Simulation summary

r2SCAN+U predicts that CuCoGaO4 (Imma) (at 300 K) has a lattice thermal conductivity of 30 W/(m K), an isotopically pure lattice thermal conductivity of 30 W/(m K), a lattice thermal conductivity in 100 nm grains of 12 W/(m K), a lattice thermal diffusivity of 9.5 mm²/s, an isochoric heat capacity of 3.10 MJ/(m³ K) and a heat capacity weighted anharmonic linewidth percent of frequency of 1.1.